First-principles data

compound	space group	case	functional	remark	result	observed
a free-standing (110) film of 8 cation layers cut from polar orthorhombic (Pca21) Hf0.5Zr0.5O2	-	polar axis c, Hf and Zr in alternate planes, with 2 × (O replaced by 2 F) on each face per 37 Å² cell	LDA on r²SCAN+rVV10 geometries	not checked against measurements	surface energy γ (mean of both faces, relative to the crystal and free HF and H2O at 0 K) -0.41 J/m²; energy with respect to the bulk monoclinic (P21/c) phase and isolated HF and H$_{2}$O molecules at 0 K -74.1 meV per cation; energy of the parent bulk crystal relative to the bulk monoclinic (P21/c) phase 43.9 meV per cation; reaction energy relative to the bare film per O replaced by 2 F, consuming HF and releasing H$_{2}$O (negative if favorable) -2.522 eV; absolute value of the vacuum-level discontinuity across the film 0.01 eV	-
free-standing (0001) film of 5 cation layers cut from layered hexagonal (P63/mmc) ZnO	-	indices in the a, b, c = 3.4, 3.4, 4.4 Å setting, adsorbate-free	r²SCAN on r²SCAN+rVV10 geometries	not checked against measurements	surface energy γ (mean of both faces) 0.54 J/m²; energy above the bulk wurtzite phase (P63mc) 254.8 meV per cation; energy of the crystal that it was cut from relative to the bulk wurtzite (P63mc) phase 118.4 meV per cation; absolute value of the vacuum-level discontinuity across the film 0.00 eV	-
(11-20)-cut slab of B4 (wurtzite, P63mc) GaN with 10 cationic layers and vacuum on both sides	-	clean slab	LDA on r²SCAN+rVV10 geometries	not checked against measurements	surface energy γ (mean of both faces) 2.04 J/m²; energy above the bulk wurtzite phase (P63mc) 364.6 meV per cation; absolute value of the vacuum-level discontinuity across the film 0.00 eV	-
IrSi(102) surface	Pnma	outer planes as cut: Ir/Ir/Si/Ir at depths of 0.0/0.5/1.1/1.4 Å, axes: 5.6 × 3.3 × 6.3 Å	rev-vdW-DF2	not checked against measurements	surface energy γ (at mid-range chemical potentials) 2.55 J/m²; surface energy γ (Si-poor limit) 2.41 J/m²; surface energy γ (Si-rich limit) 2.70 J/m²	-
substrate-free film of 10 cation planes cut parallel to (110) from a halite-type MgO crystal (Fm-3m)	-	under +2% biaxial strain, clean surfaces	PBEsol on r²SCAN+rVV10 geometries	not checked against measurements	surface energy γ (mean of both faces, relative to the equally strained crystal) 2.31 J/m²; energy relative to the bulk rock salt (Fm-3m) phase without strain 379.3 meV per cation; energy of the equally strained crystal that it was cut from relative to the bulk rock salt (Fm-3m) phase without strain 7.1 meV per cation; absolute value of the vacuum-level discontinuity across the film 0.00 eV	-
a free-standing (110) film of 8 cation layers cut from polar orthorhombic (Pca21) HfO2	-	polar axis c, with 1 HCl taken up on each face per 36 Å² cell	one-shot HSE06 on r²SCAN+rVV10 orbitals and geometries	not checked against measurements	surface energy γ (mean of both faces, relative to the crystal and free HCl at 0 K) 0.51 J/m²; relative energy (references: bulk monoclinic P21/c and free HCl, 0 K) 217.8 meV per cation; energy of the parent bulk crystal relative to the bulk monoclinic (P21/c) phase 71.9 meV per cation; E$_{ads}$ per HCl on the clean slab (negative if exothermic) -2.640 eV	-
a free-standing (100) film of 8 cation layers cut from tetragonal (P42/nmc) ZrO2	-	indexed on a 3.6 × 3.6 × 5.2 Å cell, with 1 × (3 O replaced by 2 N) on each face per 37 Å² cell	LDA on r²SCAN+rVV10 geometries	not checked against measurements; it may have no barrier to the lower form; only metastable	surface energy γ (mean of both faces, relative to the crystal and free NH3 and H2O at 0 K) 3.56 J/m²; energy with respect to the bulk monoclinic (P21/c) phase and isolated NH$_{3}$ and H$_{2}$O molecules at 0 K 1093.7 meV per cation; absolute value of the vacuum-level discontinuity across the film 0.00 eV	-
5-cation-layer unsupported (001) slab of anatase TiO$_{2}$ (space group I41/amd)	-	clean slab	PBEsol on r²SCAN+rVV10 geometries	not checked against measurements	surface energy γ (mean of both faces) 1.10 J/m²; absolute value of the vacuum-level discontinuity across the film 0.00 eV	-
CoSi	P213	(201) surface, outer planes as cut: Si/Si/Si/Co at depths of 0.0/0.4/0.6/0.8 Å	rev-vdW-DF2	not checked against measurements	surface energy γ (at mid-range chemical potentials) 2.20 J/m²; surface energy γ (Si-poor limit) 2.36 J/m²; surface energy γ (Si-rich limit) 2.05 J/m²	-
Ta(310) surface	Im-3m	unreconstructed (110) vicinal	LDA on rescaled PBEsol geometries	not checked against measurements	surface energy γ 2.89 J/m²	Ta (bcc, Im-3m): mean surface energy = 2.9 J/m² (value for 0 K)
Ru(3-1-20) surface	P6$_{3}$/mmc	vicinal, unreconstructed, terrace plane: (10-10), terrace termination: short d$_{12}$, edge termination: 2nd lowest PBEsol energy, min. CN: 5 (Ru)	PBEsol	not checked against measurements	surface energy γ 3.85 J/m²	-
free-standing α-Ga$_{2}$O$_{3}$(0001) slab (corundum, R-3c) with 6 cation layers	-	indexed with a = 5.0 Å, b = 5.0 Å, c = 13.4 Å, coverage of 1 H$_{2}$O per 22 Å² on each surface	LDA on r²SCAN+rVV10 geometries	the same calculation in r2SCAN+rVV10 missed its lab check	surface energy γ (mean of both faces, relative to the crystal and free H2O at 0 K) 0.31 J/m²; E$_{ads}$ per H$_{2}$O on the clean slab (negative if exothermic) -1.324 eV	-
free-standing α-Al$_{2}$O$_{3}$(01-12) slab (corundum, R-3c) with 8 cation layers	-	hkl in the 4.8 × 4.8 × 13.0 Å cell setting, NH-for-O substitution at 1 per 24 Å² on each face	PBEsol on r²SCAN+rVV10 geometries	not checked against measurements	surface energy γ (mean of both faces, relative to the crystal and free NH3 and H2O at 0 K) 2.55 J/m²; energy relative to the bulk α (corundum, R-3c) phase and free NH3 and H2O at 0 K 483.3 meV per cation; reaction energy relative to the bare film per O replaced by NH, with NH$_{3}$ consumed and H$_{2}$O released (negative if favorable) 1.084 eV	-
(0001)-cut slab of B4 (wurtzite, P63mc) AlN with 6 cationic layers and vacuum on both sides	-	3 each of F⁻ and H⁺ adsorbed on the positive and negative surfaces, respectively, per 2×2 cell of 33 Å²	LDA on r²SCAN+rVV10 geometries	not checked against measurements	surface energy γ (mean of both faces, relative to the crystal and free HF at 0 K) -0.09 J/m²; formation energy from bulk wurtzite (P63mc) and free HF molecules at 0 K -15.0 meV per cation; reaction energy ΔE per +/− charge pair deposited on the surfaces of the adsorbate-free slab, with HF as reactant (negative if downhill) -5.265 eV	-
NbSi$_{2}$(0001) surface	P6$_{4}$22	-	r²SCAN+rVV10//rev-vdW-DF2	not checked against measurements	surface energy γ 2.65 J/m²	-